First-principles data

DFT (PBEsol) predicts that the (110) facet of Zr2N [I41/amd, #141] (t_film = 7.9 Å) has a DOS near E_F (about ±0.2 eV) of 0.749 states/eV per atom.

DFT (PBEsol) gives the (110) facet of Pt3Rh [P4/mmm, #123] (t_film = 3.9 Å) a DOS near E_F (about ±0.2 eV) of 1.582 states/eV per atom.

HSEsol predicts that the (001) facet of Ni2PtCo2 [C2/m, #12] (t_film = 4.0 Å) (remark: doubtful: the run may have ended in a false, metastable or unconverged electronic or spin state) has a DOS near E_F (about ±0.2 eV) of 0.356 states/eV per atom, a spin polarisation near the Fermi level of -29.78 % and a maximum local spin moment of 2.138 μB.

DFT (PBEsol) predicts that the (110) facet of PtNbSi [Pnma, #62] (t_film = 6.6 Å) (remark: doubtful: this method may have relaxed the cell to another structure than the given one) has a DOS near E_F (about ±0.2 eV) of 0.737 states/eV per atom.